Computed values

crystal & system & functional & remark & result \\
\hline
β-Si₃N₄(101̄0) (NH₂: 4.5 nm⁻², NH: 4.5 nm⁻²) & band of the rock of NH2 bonded to Si (6 modes per cell), in-plane cell area of 1.3 nm² & r2SCAN+rVV10 & not checked against measurements & infrared intensity (per cell, field normal to the surface) 2.9 km/mol \\
the reaction Ta((CH3)3CN)(N(CH3)2)2N* → Ta((CH3)3CN)(N(CH3)2)N* + N(CH3)2* on N-terminated ε-TaN(10-11) & - & RPBE//rev-vdW-DF2 & this method puts whole depositions too far uphill & reaction energy (each species adsorbed separately) -0.71 eV \\
gaseous Bi(NH2)2 & name: diamidobismuth & binary-encounter-Bethe (BEB) theory on Hartree-Fock orbitals with an ωB97M-V threshold & not checked against measurements & peak total electron-impact ionization cross section 10.0 Å²; electron energy at the peak of the ionization cross section 66 eV \\
freestanding (001)-oriented Hf₀.₅Zr₀.₅O₂ thin film 3 cation layers thick, cut from the ferroelectric orthorhombic Pca2_1 phase & polar axis along c, alternating Hf and Zr planes, 2 H₂O adsorbed on each surface and 1 H⁺ transferred from the positive to the negative surface per 26 Å² cell & r2SCAN on r2SCAN+rVV10 geometries & not checked against measurements; sensitive to the arrangement of H & vacuum level at the polarization's positive face minus that at its negative face 0.45 eV \\
low quartz (SiO₂) & oxygen self-interstitial, charge state +1, total spin 1/2, approximate point group C1 & PBEsol on HSE06 geometries & - & net spin on all the O atoms 1.00 electrons; net spin on all the Si atoms 0.00 electrons \\
gas-phase reaction CH3C(CH2)NC(CH3)NCCH2 → CH3C(CH2)NCCH3 + CH2CN & - & a collision-limit estimate on CCSD(T)//PBE0-D3(BJ) with Lindemann falloff & not checked against measurements & log10 of an upper bound on the rate constant in s⁻¹ (300 °C, in 100 Pa of N2) -1.1 \\
niobium cluster containing 6 atoms, supported on copper(111) & unreacted adsorbed state & RPBE & the same calculation in r2SCAN+rVV10 missed its lab check; a larger cell may hold a lower, longer shape & energy of the heaped or upright form less the flat-lying form 0.31 eV \\
Σ19 [11̄0](331) symmetric tilt boundary in CsCl-type RhAl & - & DFT (r2SCAN) & not checked against measurements & work of separation 2.85 J/m² \\